First-principles data

YInGa2N4 [Pmmm] | PW91 (remark: doubtful) | density of states within about 0.2 eV of the Fermi level: 0.124 states/eV per atom
GeTiSSe₃ [P3m1, No. 156], at a pressure of 3 GPa | LDA | density of states within about 0.2 eV of the Fermi level: 0.296 states/eV per atom
MoP [Fm-3m] | GGA-PBEsol | density of states within about 0.2 eV of the Fermi level: 1.184 states/eV per atom | mean Fermi velocity: 3.927 10⁵ m/s | energy relative to the WC type structure: 703.3 meV/atom
Hf₂TiVN₄ [Cmmm, No. 65] | SCAN (remark: doubtful) | density of states within about 0.2 eV of the Fermi level: 0.264 states/eV per atom | spin polarisation near the Fermi level: -52.57 % | largest spin moment on one atom: 2.100 μB